{"formula": "pristine RuAl (110) facet", "case": "surface Ru atom (bonded to 6 Al and 4 Ru, and to N of the adsorbate; 0.2 Å above the adsorbate-free surface's top heavy atom) beside intact adsorbed SiMe3(NMe2), θ = 1.00 nm⁻²", "xc": "r2SCAN+rVV10", "shortest Ru–Al bond [Å]": 2.59, "longest Ru-Al bond distance [Å]": 2.71, "smallest bond length d(Ru–Ru) [Å]": 2.95, "length of the longest ruthenium–ruthenium bond [Å]": 3.13, "distance from surface Ru to the bonded N atom of the adsorbate [Å]": 2.40}